{"compound": "Cu impurity at the Σ5 (210)[001] symmetric tilt grain boundary in face-centered cubic Ir", "system": "substituting for Ir 1.9 Å from the boundary plane, one solute atom per 0.83 nm²", "method": "r²SCAN", "remark": "this method missed its lab check", "energy change on moving the solute from a substitutional site in bulk Ir to the segregation site [eV]": 0.01}